Within transition-state theory on RPBE//r2SCAN+rVV10, the reaction Ga (adatom) + Al (top layer) → Ga (top layer) + Al (adatom) (an adatom's exchange into the top layer) on clean (10-10)-oriented AlN surface (slab model with a 1.23 nm² lateral cell) (remark: not checked against measurements) is found to have a log10 of the rate coefficient for crossing the barrier, in s⁻¹, at 1100 °C of 3.6, a log10 of the rate coefficient for crossing the barrier, in s⁻¹, at 1350 °C of 4.9 and a log10 of the rate coefficient for crossing the barrier, in s⁻¹, at 1600 °C of 5.9.